Calculated properties

With rev-vdW-DF2, we obtain for the band of the antisymmetric deformation of CH3 bonded to O (4 modes per cell) at the reacting site after the step O-H* + O-Hf(OMe)3* → (O)2Hf(OMe)2* + MeOH (earlier: Hf(OMe)4 monomer binds at O-H and loses OMe as MeOH) on amorphous SiO2 surface with 4.1 OH groups per nm² (1.5 nm² cell) (remark: such values missed their lab check in r2SCAN+rVV10; one small patch, and a learned potential made the glass; the product may have lower forms) a harmonic wavenumber (intensity-weighted mean) of 1444 cm-1.
Calculations on a surface Hf atom (bonded to 6 O, and to S of the adsorbate; 1.6 Å below the adsorbate-free surface's top heavy atom) beside intact adsorbed COS on hydroxyl-covered monoclinic HfO2(-111) with OH densities of 2.3 nm⁻² (terminal) and 2.3 nm⁻² (bridging) (coverage 0.76 per nm²) with PBEsol ΔSCF on r2SCAN+rVV10 geometries (remark: its lab check passed, but had no case like this; at best metastable, as a reacted form is lower; less sure for a transition metal in a compound) yield a core-level Hf 4f7/2 binding-energy shift (relative to the substrate's own line) of 0.14 eV.